* wurtzite CoO(0001) with 5.7 bridging OH per nm² (a model of cobalt's native oxide), reaction Mo(PhEt)2 → C16H19Mo* + H* (by C-H scission; Mo(PhEt)2 = bis(ethylbenzene)molybdenum), 1.40 nm² cell: HSE06-D3(BJ)//r²SCAN+rVV10 (remark: r2SCAN+rVV10 missed its lab check on barriers; a lower path may exist; a spin crossing wasn't calculated; a structure isn't fully relaxed) activation energy from the adsorbed state 2.46 eV, E<sub>TS</sub> relative to the separated reactants 1.37 eV
* clean Pt(111) surface, reaction Ru(dmpd)2 → C14H21Ru* + H* (by C-H scission; Ru(dmpd)2 = bis(2,4-dimethylpentadienyl)ruthenium), 1.07 nm² of surface per supercell: r²SCAN+rVV10 (remark: this method missed its lab check on barriers; a higher saddle may lie on the way; its electronic state is in doubt; the adsorbed molecule has a nearly broken bond) activation energy from the adsorbed state 1.24 eV
* amorphous Si3N4 with 4.3 NH2 and 4.3 NH per nm², carrying the product of N-H* + Ru(dmpd)2 → N-Ru(dmpd)* + Hdmpd, reaction Ru(dmpd)* + H2 → RuH* + Hdmpd, 1.16 nm² of surface per supercell: rev-vdW-DF2//r²SCAN+rVV10 (remark: not checked against measurements; a spin crossing wasn't calculated; its edge-sharing tetrahedra may be unusually reactive; one patch of a glass that a learned potential made; the precursor's own reaction is doubtful; the saddle covers only part of the step; the slab has a lower form) activation energy from the adsorbed state 0.56 eV, E<sub>TS</sub> relative to the separated reactants 0.46 eV
* disordered RuO<sub>2</sub> layer on Ru(0001), with 3.8 OH per nm² (a model of ruthenium's native oxide), reaction RuCp2 → Ru(C5H5)* + C5H5* (RuCp2 = bis(cyclopentadienyl)ruthenium), 1.57 nm² of surface per supercell: r²SCAN+rVV10 (remark: this method missed its lab check on barriers; a lower path may exist; a structure isn't fully relaxed; one patch of a glass that a learned potential made; the saddle may be that of another motion) activation energy from the adsorbed state 1.58 eV, E<sub>TS</sub> relative to the separated reactants 0.47 eV